PET-OMat-S (machine-learned potential) run on V₆Cr₃Mo (Amm2) finished: VRH shear modulus G = 32.62 GPa, Hill Young's modulus EH = 92.80 GPa, highest Γ-point phonon frequency of the simulation cell = 296.8 cm^-1, energy of mixing ΔE_mix (reference states: V₃Cr₂ and V₃Mo₂, both in space group I4/mmm) = 15.18 meV per atom, Poisson's ratio (Voigt–Reuss–Hill average) = 0.423, polycrystalline P-wave velocity = 5.851 km/s
PBEsol run on SnZrICl₅ (P1) finished: density = 3.556 g/cm3, avg. NN distance rNN = 2.539 Å, length of lattice vector a = 6.556 Å, b-axis length = 6.694 Å, lattice constant c = 7.123 Å, mean shortest distance from Cl to any other atom = 2.444 Å
r2SCAN+D3(BJ) run on MgCu₂SiS₄ (I-42m), +1.5% (001) biaxial strain finished: frequency of the lowest Γ-point optical mode (negative values denote imaginary frequencies) = 87.96 cm^-1, ⟨ε∞⟩ = 6.077, orientationally averaged refractive index in the long-wavelength limit = 2.465, extraordinary minus ordinary refractive index = 0.053
r²SCAN run on V₂NbFe (P4/mmm) (remark: doubtful) finished: length of lattice vector a = 3.053 Å, lattice constant c = 6.136 Å, density = 7.278 g/cm3, avg. NN distance rNN = 2.620 Å
HSEsol run on brownmillerite-type Ca₂Co₂O₅ (Ima2) (remark: not the ground state) finished: calculated band-gap energy = 0.00 eV
PET-OMAD-S (machine-learned potential) run on InGa₃AlSb₅ (R3m) finished: VRH shear modulus G = 24.64 GPa, Hill Young's modulus EH = 62.85 GPa, elastic tensor component C11 = 84.01 GPa, elastic tensor component C12 = 30.04 GPa, elastic tensor component C13 = 24.83 GPa, elastic tensor component C33 = 92.77 GPa
LDA run on AgCuCdSiSe₄ (I-4) (remark: doubtful: the gap is so narrow that the bands may be inverted) finished: conduction-band effective mass = 0.04 m0
r²SCAN run on Ta₃NbNi₂ (Amm2) finished: density = 13.55 g/cm3, avg. NN distance rNN = 2.606 Å, length of lattice vector a = 3.596 Å, b-axis length = 4.206 Å, lattice constant c = 12.21 Å, average distance d_avg from Ta to the 12 nearest atoms = 2.839 Å
GFN1-xTB (tight binding) run on In4N3Sb (Pm) (remark: doubtful: it relaxed to a cell whose proportions differ from the given one's by over 8%) finished: frequency of the lowest Γ-point optical mode (negative values denote imaginary frequencies) = 22.02 cm^-1
LDA run on Sc₂AlN₃ (Immm), under uniaxial strain of -0.5% in the [001] direction finished: calculated minimum direct band gap = 1.482 eV
SG4 run on La₂S₂BrI (Pmm2) (remark: doubtful) finished: conduction-band effective mass = 2.51 m0
WC run on TiSi₂C₃ (P3m1) (remark: doubtful) finished: orientationally averaged effective hole mass (harmonic average) = 0.742 m0